sapphire (Al2O3), complex formed by Mg incorporated on the Al sublattice and Ge incorporated on the Al sublattice (Mg(Al)–Ge(Al)), charge -1, spin 1/2, about C3 symmetry, nucleus: O with 4 Al at 1.83 to 2.00 Å, 4.22 Å from the atom with the most spin, mean of 3 alike by PBEsol on HSE06 geometries (remark: this charge is never the stable one) → isotropic part of the ¹⁷O hyperfine tensor -7.93 MHz, anisotropic ¹⁷O hyperfine coupling constant b (A∥ = a + 2b) -0.90 MHz, oxygen-17 quadrupole coupling constant (QCC) 2.04 MHz, local spin population from Voronoi analysis 0.006 electrons
bare Ta(110) surface, reaction BH3 → BH2* + H* (dissociative adsorption), 1.23 nm² cell by RPBE//r2SCAN+rVV10 (remark: not checked against measurements) → binding energy before reaction (negative if bound) -2.34 eV, energy of the product relative to the separated reactants -2.78 eV, reaction energy at the most stable site found, from separated reactants to product -2.99 eV
bismuth at the coincidence-lattice interface between the (110) face of Mo and the (0001) face of Ru, one solute atom per 1.05 nm², matched at 15:16 surface cells, rotated by 24.7°, Ru strained by 3% and 0.9% by GGA-PBEsol (remark: not checked against measurements; an idealized interface, with no sites tried inside the Ru) → energy change on moving the solute from a substitutional site in bulk Mo to the most stable segregation site -0.80 eV
TiSi2 (space group Fddd), Sb migration by the vacancy mechanism, on Si's site, paired with a vacancy of Si, axes a < b < c by PBEsol on r2SCAN geometries (remark: the same calculation in r2SCAN missed its lab check) → Q at fixed vacancy concentration 0.54 eV